compound & space group & theory & remark & formation energy from the elements [eV atom⁻¹] \\
\hline
CuZnCdScS$_4$ & I$\bar{4}$ & SCAN & doubtful: it includes the strain energy of another functional's geometry & -1.1 \\
HfSnSi$_2$O$_8$ & I$\bar{4}$m2 & MACE-MPA-0 (machine-learned potential) & - & -2.8 \\